DFT results

Q: What does LDA give for a neutral Zn-on-Sn antisite in spinel Zn2SnO4 in Fd-3m (28-atom cell, from the pure elements) (remark: doubtful: it includes the strain energy of another functional's geometry)?
A: The defect formation enthalpy ΔH<sub>f</sub> is 3.07 eV.